| Crystal | Space group | Method | Result |
|---|---|---|---|
| intermetallic LaZnBi2 | I4/mmm | r2SCAN+rVV10 | CIELAB lightness 80; redness (a*) -2; b* value -1; CIELAB chroma C* 3 |
| Y3Ru2Ga4 | C2/m | DFT (r2SCAN) | average atomic basin volume of yttrium from Bader analysis 16.4 Å^3; average atomic basin volume of ruthenium from Bader analysis 25.6 Å^3; average atomic basin volume of gallium from Bader analysis 19.7 Å^3 |